With r2SCAN meta-GGA, we obtain for a (10-10) slab of trigonal intermetallic Cu₂GaAl₂ (space group P-3m1, trigonal) a WF of 4.60 eV.
Calculations on a (111) slab of cubic intermetallic YRu₂ (space group Fd-3m, cubic) with DFT (PBE) yield a WF of 2.72 eV.
Calculations on a (111) slab of tetragonal ThRhBC (space group P4/nmm, tetragonal) with r2SCAN meta-GGA yield a WF of 3.41 eV.
With r2SCAN meta-GGA, we obtain for a (111) slab of CrB-type ZrAl a WF of 4.14 eV.
With r2SCAN+rVV10, we obtain for a (100) slab of cubic NiSe₂ (nickel selenide) (space group Fd-3m, cubic) (no spin) a WF of 4.99 eV.
Calculations on a (110) slab of cubic CoTiTe (cobalt titanium telluride) (space group F-43m, cubic) (no spin) with r2SCAN+rVV10 yield a WF of 4.05 eV.
With r2SCAN+rVV10, we obtain for a (10-12) slab of Zr₂GaC MAX phase a WF of 3.28 eV.
With r2SCAN meta-GGA, we obtain for a (001) slab of tetragonal AcRh₂Si₂ (actinium rhodium silicide) (space group I4/mmm, tetragonal) a WF of 2.11 eV.
With r2SCAN+rVV10, we obtain for the (112) surface of Ca2Tl3Bi3 (space group Pmmm) a WF of 3.80 eV.
With r2SCAN meta-GGA, we obtain for a (11-22) slab of hexagonal intermetallic Er₅Pt₃ (space group P6₃/mcm, hexagonal) a WF of 3.27 eV.
With DFT (PBE), we obtain for a (211) slab of cubic intermetallic LaCu (space group Pm-3m, cubic) a WF of 2.79 eV.
With r2SCAN meta-GGA, we obtain for a (001) slab of monoclinic intermetallic BaPaRhIr (space group P2₁/m, monoclinic) a WF of 1.71 eV.